Computed values

When PdSeO4 in C2/c, No. 15 (+1.2% strain applied along the [100] axis) is calculated with DFT-PBEsol, the elastic strain energy is 0.119 meV/atom and the uniaxial stress σ (positive in tension) is 0.208 GPa.
When BaS in P63/mmc, No. 194 is calculated with DFT-HSE06, the calculated Eg^dir is 3.187 eV. Experiment gives BaS (NaCl type, Fm-3m) a smallest direct gap of 3.94 eV (single crystal, 2 K, direct gap at X point).